{"formula": "Ba₂Yb(BO₃)₂Cl", "sg": "P2₁/m, no. 11", "case": "(1 0 1) surface plane, Cl termination above 2 O, from the bulk band edges", "xc": "r²SCAN", "E_vac − E_CBM [eV]": 5.1}
{"formula": "RuSiP₃O₁₁", "sg": "R3̄c, no. 167", "case": "V_Ru⁰, Ru-rich", "xc": "r²SCAN", "unrelaxed E_form [eV]": 6.55, "ΔM_tot [Bohr magnetons]": 0.1}
{"formula": "Sr₃Ga₂O₆", "sg": "I4/mmm, no. 139", "case": "F_O, site 8g at 0 0.5 0.08, in the growth that favours it most", "xc": "r2SCAN with HSE06 band edges", "formation energy with the Fermi level at midgap [eV]": -0.09}
{"formula": "ZrCuSiAs", "sg": "P4/nmm, no. 129", "case": "dilute In solute", "xc": "r²SCAN", "remark": "it replaces Si", "E_sol at the solubility limit [eV]": 1.48, "volume change [Å³ per solute atom]": 8.1}
{"formula": "CH₃O₃PPb", "sg": "R3̄, no. 148", "case": "(112̄0) surface plane, H termination above a half-occupied layer of H and C, from the bulk band edges", "xc": "HSE06", "E_vac − E_CBM [eV]": 1.6}
{"formula": "NiSnTeO₆", "sg": "P3̄1c, no. 163", "case": "(101̄0) surface plane, NiO₂ (out of NiTeO₄) termination above TeO₂ (out of NiTeO₄) and Sn₂O₄, from the bulk band edges", "xc": "HSE06", "ionization energy [eV]": 8.3}
{"formula": "LaNiBN", "sg": "P4/nmm, no. 129", "case": "(0 0 1) surface plane, N termination above La", "xc": "r²SCAN", "vertical relaxation of surface nitrogen (negative towards the centre of the slab) [Å]": 0.04}
{"formula": "YFe₂B₂", "sg": "I4/mmm, no. 139", "case": "(1 0 3) surface plane, Fe termination above B", "xc": "r²SCAN", "vertical relaxation of surface iron (negative towards the centre of the slab) [Å]": -0.16}
{"formula": "CaMg2As2", "sg": "P-3m1", "case": "(10-12) surface, ending in As over Mg", "xc": "r²SCAN", "mean of the two principal surface stresses (tension positive) [N/m]": 0.1}
{"formula": "C₁₈H₃₀CdN₄O₆S₂", "sg": "P1̄, no. 2", "case": "(1 1 0) surface plane, H (out of C₃H) termination above H, H (out of CNH), C (out of CH), H, a half-occupied layer of H, H (out of CH), CN (out of CNH), CH, 2 H, OH₃, 3 C (out of C₃H) and C", "xc": "r2SCAN+rVV10", "vertical relaxation of surface hydrogen (negative towards the centre of the slab) [Å]": 0.01}
{"formula": "o-SiP", "case": "C_P, site 4a at 0 0.11 0.35", "xc": "r2SCAN+rVV10 with HSE06 band edges", "number of unpaired electrons (q = 0)": 1, "number of unpaired electrons (q = -1)": 0.00}
{"formula": "alpha-MoO3", "sg": "Pnma", "case": "S on O's site, site 4c at 0.23 0.25 0.03", "xc": "r2SCAN+rVV10 with HSE06 band edges", "remark": "further charges may be stable", "number of unpaired electrons (q = +4)": 2, "number of unpaired electrons (q = +2)": 0.00, "number of unpaired electrons (q = 0)": 0.00}
{"formula": "K₂SnSe₃", "sg": "P1̄, no. 2", "case": "(1 1 0) surface plane, K termination above Se", "xc": "r2SCAN+rVV10", "mean of the two principal surface stresses (tension positive) [N/m]": 0.1}
{"formula": "Ag₂HgSnTe₂Se₂", "sg": "Fmm2, no. 42", "case": "(0 1 0) surface plane, HgSnSe₂ termination above Ag₂Te₂ and, on the other side, Ag₂Te₂ termination above HgSnSe₂", "xc": "r2SCAN+rVV10", "averaged surface energy E_surf [J m-2]": 0.44, "average isotropic surface stress (positive = tensile) [N/m]": 0.9}
{"formula": "Sr2GaGeN", "sg": "P21/m", "case": "interstitial H, in the growth that favours it most", "xc": "r2SCAN with HSE06 band edges", "formation energy with the Fermi level at midgap [eV]": 0.81}
{"formula": "InGeTe₃", "sg": "R3̄, no. 148", "case": "(101̄7) surface plane, Te termination above Te (out of GeTe), Ge (out of GeTe), In, Te and Te, from the bulk band edges", "xc": "HSE06", "E_vac − E_CBM [eV]": 4.5}